Formula; Space group; System; Functional; Remark; Result
MoO(C2H4)Cl3 on the (110) surface of molybdenum; -; -; r2SCAN+rVV10//rev-vdW-DF2; "the same calculation in rev-vdW-DF2 missed its lab check; some starts fell apart, so it may be short-lived"; formation energy w.r.t. Mo(s) + CH4(g) + HCl(g) + H2O(g) + H2(g) -4.74 eV
amorphous Si3N4 surface with 4.3 NH2 nm⁻² and 4.3 NH nm⁻²; -; "reaction Mo(CO)6 → Mo(CO)5* + CO at a full inhibitor layer of benzotriazole (bound by benzotriazole + NH2* → C6H4N3* + NH3; 3.4 per nm²), less one molecule per cell,, 1.16 nm² surface unit cell, gas-phase pressure of 10 Pa"; transition-state theory on r2SCAN+rVV10; "not checked against measurements; its edge-sharing tetrahedra may be unusually reactive; one patch of a glass that a learned potential made; the slab has a lower form; with estimated vibrations"; "log10 of the net rate per site in s⁻¹ at 150 °C, ignoring competing reactions -12.5; log10 of the net rate per site in s⁻¹ at 250 °C, ignoring competing reactions -10.3; log10 of the net rate per site in s⁻¹ at 350 °C, ignoring competing reactions -8.8"
AlFI2(a) → AlI2(a) + F(a) on CoAl(110)-Al/Co; -; -; r2SCAN+rVV10//rev-vdW-DF2; "the same calculation in rev-vdW-DF2 missed its lab check; the energy of spin polarization is rev-vdW-DF2's; the barrier may be too low, as DFT didn't follow the whole path; the slab's lower magnetic state isn't used"; transition-state energy relative to the gas-phase reactant -1.85 eV
tetragonal (P42/nmc) phase of ZrO2 doped with Yb on 6.25% of cation sites, with 1.56% of the O sites vacant for charge compensation; -; σ = 0, single SQS configuration, Zr30Yb2O63; HSE06 on r2SCAN+rVV10 geometries; the same calculation in r2SCAN+rVV10 missed its lab check; total energy relative to the ferroelectric orthorhombic phase (Pca21) 6.3 meV per formula unit
electron-impact ion-pair formation from gas-phase Ni(PH3) giving PH3⁺ + Ni⁻; -; -; PBE0-D3(BJ)//ωB97X-D3(BJ); "not checked against measurements; the double hybrid and the other functionals disagree"; thermodynamic energy threshold E_thr at 0 K 9.43 eV
gas-phase reaction Si(NMe2)3(OMe) → Si(NMe2)3 + OMe; -; -; r2SCAN-D4//PBE0-D3(BJ); not checked against measurements; bond dissociation enthalpy at 298 K 466.4 kJ/mol
gaseous Os(OH); -; name: hydroxoosmium; PBE0-D3(BJ)//ωB97X-D3(BJ); "not checked against measurements; includes a large, rough spin-orbit shift"; vertical ionization potential 8.31 eV
substitutional N on the O site in amorphous Ga-Zn-O (Ga:Zn = 1:1); -; O site, originally CN = 3 with r(O–Ga) = 1.84, 1.89 Å and r(O–Zn) = 1.91 Å; HISS; "a learned potential made the glass; not checked against measurements, and a related check on crystals missed; a single hole may be bound too weakly; one site in one model"; "transition level ε(0/+1) measured down from the CBM 2.11 eV; transition level ε(−1/0) measured down from the CBM 1.43 eV; transition level ε(0/+1) measured from the VBM 1.98 eV; transition level ε(−1/0) measured from the VBM 2.67 eV"
atomic Br adsorbed on bare NiAl(110); -; coverage 1.08 per nm²; RPBE; the same calculation in r2SCAN+rVV10 missed its lab check; "E_ads (negative for stable adsorption) -2.49 eV; adsorption energy using one-half the total energy of free Br2 as the zero -1.37 eV"
freestanding polar orthorhombic (Pmn2_1) HfO2 (110) slab with 5 cation layers; -; planes indexed using lattice constants 3.4, 5.1, 3.8 Å, surface oxygen replaced by NH, 2 on each face of the 47 Å² cell; r2SCAN+rVV10; not checked against measurements; "interlayer relaxation between cation layers 1 and 2 relative to the bulk (numbered from the surface, averaged over both faces) -2.5 %; interlayer relaxation between cation layers 2 and 3 relative to the bulk (numbered from the surface, averaged over both faces) 0.2 %"
amorphous SiOₓ with x = 1.75 (modelled as Si40O70); -; reaction Si-O + H2O → Si-OH + H-O of one molecule with one Si-O bond, at one 1.64 Å bond picked for a low transition state and for a low product, with the attacked Si bonded to 3 O and 1 Si, and the leaving O to 2 Si at an angle of 139° to the bond; r2SCAN on r2SCAN+rVV10 geometries; "not checked against measurements; the glass is a bond-switching model"; energy of the molecular precursor state relative to the gas-phase molecule plus the empty glass -0.25 eV
bare (111) slab of bixbyite-phase In2O3; -; "Si atom (in C3H9Si; bonded to 3 C, and to O of the surface) of reacted SiMe3Cl (split into C3H9Si (on O) and Cl (on In)), at a coverage of 0.56/nm²"; r2SCAN on r2SCAN+rVV10 geometries; other products may be lower; "Bader effective charge of silicon in the ground state 2.89 e; final-state Bader charge of Si, including the core-hole charge 2.18 e; Bader electron gain ΔN of the adsorbate in response to core ionization (overestimates the transferred charge) 0.27"
bare Ir(111); -; "surface Ir atom (bonded to 9 Ir, and to Al of the adsorbate; level with the adsorbate-free surface's top heavy atom) beside intact adsorbed AlMeCl2, coverage 0.98 per nm²"; r2SCAN on r2SCAN+rVV10 geometries; -; "Bader effective charge of iridium in the ground state -0.55 e; final-state Bader charge of Ir, including the core-hole charge -0.65 e"
gas-phase dissociative electron attachment e⁻ + InCl2(NMe2) → InCl2 + NMe2⁻; -; -; PBE0-D3(BJ)//ωB97X-D3(BJ); not checked against measurements; thermodynamic energy threshold E_thr at 0 K 1.80 eV
Ga–O bond-breaking reaction in the etching of Ga2O3 by aqueous HF2⁻ with NH4⁺, modeled by the Ga(OH)2(H2O)-OGa(OH)2(H2O) cluster; -; via initial addition of the incoming ligand to the metal, 1 M etchant as a preformed complex, 3 added explicit waters; PBE0-D3(BJ)/SMD//B3LYP-D4; "this method missed its lab check; the change with temperature is unreliable; the metal has fewer neighbors than in many solids, so may react far more easily than its film; the metal may hold too few waters; ωB97M-V's barriers on metals are below measured ones; forms with a further bridge, which can be much lower, were left out"; log10 of the per-bond transition state theory rate in s⁻¹ at 80 °C with 1 M preformed etchant complex 8.3
AlH2Cl(a) → AlH2(a) + Cl(a) on IrAl(110)-Al/Ir; -; -; harmonic transition-state theory on optB88-vdW//rev-vdW-DF2; the same calculation in rev-vdW-DF2 missed its lab check on barriers; log10 of the reactive sticking coefficient at 300 °C 0.0
the reaction H2O* + Cl* → HCl* + OH* on Si-terminated tetragonal WSi2(112); -; -; harmonic transition-state theory on RPBE//rev-vdW-DF2; -; log10 k_b (s⁻¹ per site, unit coverages) at 300 °C 10.6
one Cr atom on suspended single-layer 1H-WS2 with one O substituting for S on the upper side; -; -; HSE06+rVV10 on r2SCAN+rVV10 geometries; "the same calculation in r2SCAN+rVV10 missed its lab check; the path crosses beside the opening"; "saddle-point energy for permeation relative to the free atom 3.33 eV; energy relative to an adatom on the pristine sheet at the transition state for passing through 4.16 eV"
NH3* → NH2* + H* on EtCp-precovered Ru(0001) (1.9 EtCp/nm²); -; supercell area of 1.59 nm²; rev-vdW-DF2; "this method missed its lab check on clean surfaces' barriers; the clean surface's cell may differ in width"; TS energy shift, covered minus clean surface, gas-referenced 0.28 eV
free-standing (100) slab of antipolar orthorhombic (Pbca) Hf0.5Zr0.5O2 with 6 cation layers; -; bare slab biaxially strained by +3%, Hf and Zr on alternating cation planes, indices based on a 10.0 × 5.2 × 5.1 Å unit cell; r2SCAN+rVV10; not checked against measurements; "vertical distance from cation layer 1 to cation layer 2, counted from the surface and averaged over the upper and lower faces 2.177 Å; vertical distance from cation layer 2 to cation layer 3, counted from the surface and averaged over the upper and lower faces 2.659 Å; vertical distance from cation layer 3 to cation layer 4, counted from the surface and averaged over the upper and lower faces 2.221 Å"
sinoite (N2OSi2); -; Si-site Zr (ZrSi), Δμ_i = 0 for all elements, relative to the elemental phases; r2SCAN with HSE06 band edges; "not converged with the cell's size; not checked against measurements"; "ΔH_f (E_F = E_VBM + E_g/2) 0.56 eV; preferred defect charge q with the electron chemical potential at mid-gap 0.00 e"
gaseous AuCl2; -; name: gold dichloride; ωB97M-V//ωB97X-D3(BJ); -; energy of the relaxed anion relative to the anion at the neutral geometry -0.14 eV
amorphous In-Ga-Zn oxide (In:Ga:Zn = 4:2:3); -; "O atom (bonded to 2 In, 1 Ga and 1 Zn; 3.57 Å from the defect) at interstitial H (charge -1; as a hydroxyl; nearest metals In at 2.3 Å, Zn at 2.5 Å, In at 2.6 Å, Zn at 2.8 Å and In at 2.9 Å)"; r2SCAN meta-GGA; "such values missed their lab check; a learned potential made the glass; metals trap two of the electrons, and in HSE06 such forms are almost never as stable as charge +1; includes a lasting rearrangement of the glass; the sign means little, as η is near 1"; "C_Q(¹⁷O) -2.02 MHz; electric field gradient asymmetry parameter 0.94"
adsorbed ruthenium cluster of 4 atoms on clean monoclinic ZrO2(-111); -; without surface reaction; HSE06+D3(BJ)//r2SCAN+rVV10; "the same calculation in r2SCAN+rVV10 missed its lab check; the program warned about an electronic state"; energy of the heaped or upright form less the flat-lying form 0.19 eV
wurtzite AlN with B on 12.5% of the cation sites; -; stress-free, one quasi-random Al42B6N48 cell, uniform polarization reversal through the layered hexagonal structure; r2SCAN meta-GGA; not checked against measurements; "switching barrier E_b 295.7 meV per formula unit; energy difference between the reversed and initial states at fixed dopant positions 0.3 meV per formula unit"
H–Si(111) (one Si–H bond per top-layer atom); -; "O atom (in OH; bonded to H, and to Si of the surface; one of 2 alike) of reacted H2O2 (split into 2 × OH (on Si)), at a coverage of 0.87/nm²"; PBEsol ΔSCF on r2SCAN+rVV10 geometries; other products may be lower; oxygen 1s ionisation energy referred to the adsorbate-free surface's vacuum level after calibration against a single measured line 536.66 eV
gallium-doped wurtzite Al0.83Sc0.17N (50% of cation sites); -; no applied stress, one SQS realization with cell contents Ga24Al16Sc8N48, uniformly poled (one domain); r2SCAN+rVV10; not checked against measurements; "elastic constant C11 331 GPa; elastic constant C12 142 GPa; elastic constant C13 119 GPa; elastic constant C33 309 GPa; elastic constant C44 93 GPa"
a-SiO2 (4.1 OH/nm²); -; reaction O-H* + Hf(NO3)4 → O-Hf(NO3)3* + HNO3, 1.45 nm² surface unit cell, gas-phase pressure of 10 Pa; transition-state theory on r2SCAN+rVV10; "this method missed its lab check on sticking probabilities; one patch of a glass that a learned potential made; the slab has a lower form"; "Arrhenius activation energy for reaction from the adsorbed state (250 °C) 1.11 eV; log10 of the prefactor of the reaction from the adsorbed state in s⁻¹ at 250 °C 14.6; log k (base 10, k in s⁻¹) for the surface reaction from the adsorbed state at 250 °C 3.8; log10(k_−1/s⁻¹) for the reverse step at 250 °C 7.7; log10 of the fraction of impinging molecules that react at 250 °C -2.6"
the gas-phase reaction Sc(MeCp)3 → Sc(cyclo[C(CH2)CHCHCHCH])(MeCp) + MeCpH; -; MeCpH: 1-methylcyclopentadiene; r2SCAN-D4//PBE0-D3(BJ); not checked against measurements; ΔH_rxn at 298 K 193.6 kJ/mol
amorphous SiO2 between Ru(0001) electrodes with 1.1 more O per nm²; -; "Si atom (bonded to 3 O at 1.63 to 1.67 Å and 1 Si at 2.49 Å; 1.3 Å from the defect's centre; 4.4 Å into the amorphous SiO2 from the electrode's outer plane) at an O vacancy (3.8 Å into the amorphous SiO2 from the electrode's outer plane) in a stack"; LAK ΔSCF on r2SCAN geometries; "atoms' shifts narrowly missed their lab check; one small model of the interface; the shift's zero is unsure by a few tenths of an eV; the frozen core made Si's shifts 12% too large in test molecules"; Si 2p XPS chemical shift from the mean binding energy 3–5.5 Å from the metal electrode in defect-free amorphous SiO2 -1.05 eV
zinc-blende GaAs; F-43m; Al on Ga's site; HSE06 hybrid DFT; -; only stable charge state q 0.00 e
an isolated pair of neutral Na and Fe atoms; -; lowest electronic state found, spin-unrestricted; scalar-relativistic r2SCAN; -; "expectation value of the S² operator with the atoms 1 Å apart 0.80; expectation value of the S² operator with the atoms 1.1 Å apart 0.78; expectation value of the S² operator with the atoms 1.2 Å apart 0.77; expectation value of the S² operator with the atoms 1.3 Å apart 0.79; expectation value of the S² operator with the atoms 1.4 Å apart 3.87; expectation value of the S² operator with the atoms 1.5 Å apart 3.89"